Calculated properties

Q: What does LAK on r2SCAN geometries give for an O atom (bonded to 1 In, 1 Ga and 2 Zn; 3.10 Å from the defect) at interstitial H (charge +1; as a hydroxyl; nearest metals Zn at 2.3 Å, Zn at 2.3 Å, Zn at 2.6 Å, Zn at 2.6 Å and In at 2.8 Å) in glassy InGaZnO4 (remark: such values missed their lab check; a learned potential made the glass)?
A: The quadrupole coupling C_Q of ¹⁷O is 3.78 MHz.